Au₅Ag₆Zn (space group Immm), (001) facet, 12.0 Å thick by DFT (r2SCAN) => D(E) averaged from about 0.2 eV below to about 0.2 eV above EF 0.253 states/eV per atom
Co₄Cu (space group P6̄m2), Au_Cu, 16.7% Au substitution by DFT (PBEsol) => D(E) averaged from about 0.4 eV below to about 0.4 eV above EF 0.953 states/eV per atom, spin polarisation in the vicinity of the Fermi level -48.55 %, total spin magnetic moment of the cell 37.27 Bohr magnetons, max. atomic spin moment ms 1.629 Bohr magnetons
CsCu₃SSe (space group Cm) by DFT (PBEsol) => calculated band-gap energy 1.45 eV
In6GaNAs6 (space group P1) by HISS => calculated energy gap between occupied and unoccupied states 0.025 eV